DFT-PBE run on TaInS2 (P3m1, #156), O substituting for S, sublattice concentration 1/18 finished: density of electronic states g(E) within roughly 0.4 eV on either side of the Fermi level = 0.356 states/eV per atom
optB88-vdW run on ZrSeTe (P3m1, #156), neutral Se on the Zr site, cell size N_atoms = 27 finished: density of electronic states g(E) within roughly 0.4 eV on either side of the Fermi level = 0.228 states/eV per atom
r²SCAN+D4 run on Ag4Cu3Al (Pmm2, #25) finished: density of electronic states g(E) within roughly 0.4 eV on either side of the Fermi level = 0.275 states/eV per atom
DFT-PBE run on TiNbRu4Al2 (R-3m, #166), Sn substituting for Nb, sublattice concentration 1/4 finished: density of electronic states g(E) within roughly 0.4 eV on either side of the Fermi level = 0.490 states/eV per atom
RPBE run on KMo2AgC2 (P-6m2) finished: density of electronic states g(E) within roughly 0.4 eV on either side of the Fermi level = 0.694 states/eV per atom
DFT-PBEsol run on TaNbTiN3 (P3, #143), neutral Ti vacancy, cell size N_atoms = 36 finished: density of electronic states g(E) within roughly 0.4 eV on either side of the Fermi level = 0.300 states/eV per atom
DFT-PBE run on HfZrCN (P4/mmm), neutral N vacancy, 32-atom cell finished: density of electronic states g(E) within roughly 0.4 eV on either side of the Fermi level = 0.226 states/eV per atom
DFT-PBE run on Mg3Zr3Tl2 (Amm2), Nb substituting for Zr (site 1 of 2), 16.7% Nb finished: density of electronic states g(E) within roughly 0.4 eV on either side of the Fermi level = 0.664 states/eV per atom
r²SCAN+rVV10 run on MgCuAl2 (Cmcm) finished: density of electronic states g(E) within roughly 0.4 eV on either side of the Fermi level = 0.254 states/eV per atom
DFT-PBE run on (100)-oriented PtPdSi2 surface (Pmn21, #31), 7.2 Å thin film finished: density of electronic states g(E) within roughly 0.4 eV on either side of the Fermi level = 0.418 states/eV per atom
DFT-r2SCAN run on HfTi2MoN2 (C2, #5) finished: density of electronic states g(E) within roughly 0.4 eV on either side of the Fermi level = 0.563 states/eV per atom
PBE+D3(BJ) run on Sn2S2SeTe (P3m1, #156) finished: density of electronic states g(E) within roughly 0.4 eV on either side of the Fermi level = 0.257 states/eV per atom